DFT results

| Compound | Case | Method | Bader charge on the reacting Zr atom in the transition state [e] | Bader charge on the reacting O atom in the transition state [e] | Bader charge on the reacting Hf atom in the transition state [e] | Bader charge on the reacting Cl atom in the transition state [e] |
|---|---|---|---|---|---|---|
| hydroxylated (-111) surface of monoclinic ZrO2, with 4.5 bridging OH groups per nm² | reaction HfCpCl3 → Hf(C5H5)Cl2* + Cl* (HfCpCl3 = trichloro(cyclopentadienyl)hafnium), slab cell with a surface area of 1.33 nm² | r2SCAN+rVV10 | 2.67 | -1.29 | 2.45 | -0.77 |